[transition-state theory on optB88-vdW//r2SCAN+rVV10] non-crystalline HfO2 with 6.7 surface OH groups per square nanometer, reaction FC6H4NH2* → FC6H4NH2 at a full inhibitor layer of FC6H4NH2 (bound by FC6H4NH2 + OH* → C6H5NF* + H2O; 3.3 per nm²), 1.19 nm² supercell (remark: r2SCAN+rVV10 missed its lab check on layers' densities and losses; one patch of a glass that a learned potential made): Arrhenius desorption energy E_des of the gaseous product, T = 250 °C = 1.27 eV, lg(k_des/s⁻¹) for gaseous product desorption, T = 250 °C = 5.8
[transition-state theory on optB88-vdW//r2SCAN+rVV10] bare TiN(100), Mo(CO)6 adsorbed on a full inhibitor layer of trimethoxy(phenyl)silane (bound by SiPh(OMe)3 → SiC8H11O2* + CH3O*; 1.1 per nm²), less one molecule per cell,, 1.78 nm² cell, gas at 10 Pa (remark: not checked against measurements; its electronic state is in doubt; with estimated vibrations): log10 of the equilibrium fractional coverage of the molecular (non-dissociated) precursor state at 250 °C, ignoring its reactions = 0.0
[rev-vdW-DF2//r2SCAN+rVV10] clean W(110) surface, reaction Ru(acac)3 → Ru(acac)2* + acac* (Ru(acac)3 = tris(acetylacetonato)ruthenium), 1.48 nm² supercell (remark: not checked against measurements; a structure isn't fully relaxed): ΔE_r for forming the adsorbed products from the non-interacting reactants = -6.59 eV
[rev-vdW-DF2//r2SCAN+rVV10] amorphous SiO2 with 4.1 OH per nm², bis(ethylcyclopentadienyl)ruthenium adsorbed on a full inhibitor layer of (tert-butyl)(dimethylamino)dimethylsilane (bound by SiMe2(tBu)(NMe2) + H* → SiC6H15* + C2H7N; 2.1 per nm²), 1.45 nm² cell (remark: not checked against measurements; one patch of a glass that a learned potential made; the slab has a lower form): non-dissociative adsorption energy (negative if bound) = -0.77 eV